First-principles data

1. Pd$_2$RhTe$_4$(20$\bar{1}$) surface [C2/m], Te-terminated, with Pd beneath: r2SCAN workfunction 4.84 eV
2. ilmenite-type CuO$_3$V [R$\bar{3}$], interstitial Cu, defect formation energy minimized over growth conditions: r2SCAN with HSE06 band edges formation energy for E$_F$ in the middle of the band gap 2.10 eV
3. O$_8$Se$_2$VY(110) surface [Aem2], O-terminated, with O and O beneath, from the bulk band edges: r2SCAN valence band maximum below the vacuum level 7.04 eV
4. antipolar orthorhombic O$_2$Zr(011) surface, Zr-terminated, with 2 O beneath, from the bulk band edges: r2SCAN valence band maximum below the vacuum level 6.53 eV
5. Al$_2$B$_2$CaO$_7$ [R$\bar{3}$c], neutral O vacancy, Wyckoff 6a, (x, y, z) = (0, 0, 0.25), O-rich chemical potentials: r2SCAN E$_f$ (unrelaxed) 6.60 eV, change in total magnetization 0.0 μB
6. ilmenite-type MgSnO3 [R-3], interstitial H: HSE06 (+1/0) charge transition level above the VBM 4.47 eV, (+1/0) charge transition level below the CBM 0.04 eV
7. Hg2Cd3SeS4 [I-4m2], (001) surface, ending in half a plane of Hg over Se, from the bulk band edges: HSE06 valence band maximum below the vacuum level 5.76 eV
8. Ga$_2$O$_8$Si$_2$Sr [P2$_1$/c], Sr vacancy, defect formation energy minimized over growth conditions: r2SCAN with HSE06 band edges (remark: further charges may be stable) formation energy for E$_F$ in the middle of the band gap 2.72 eV
9. O$_8$TiZr$_3$ [I$\bar{4}$2m], interstitial O, defect formation energy minimized over growth conditions: r2SCAN with HSE06 band edges (remark: further charges may be stable) formation energy in the 0 charge state with the Fermi level at the valence band maximum 2.91 eV, formation energy in the -1 charge state with the Fermi level at the valence band maximum 5.52 eV, formation energy in the -2 charge state with the Fermi level at the valence band maximum 7.77 eV
10. Al$_4$Mo$_2$Yb(101) surface [I4/mmm], terminated by 2 Al, with Mo beneath: r2SCAN mean of the two principal surface stresses (tension positive) 1.9 N/m
11. BiBrO$_2$Sr [Cmcm], La incorporated on the Sr sublattice, defect formation energy minimized over growth conditions: r2SCAN with HSE06 band edges (remark: further charges may be stable) formation energy for E$_F$ in the middle of the band gap 0.05 eV
12. Al$_3$GaO$_6$ [P$\bar{1}$], Si incorporated on the Al sublattice, 2i position, fractional coordinates 0.2, 0.7, 0.18: r2SCAN with HSE06 band edges (remark: further charges may be stable) (+1/−1) charge transition level above the VBM 5.67 eV, (+1/−1) charge transition level below the CBM 0.09 eV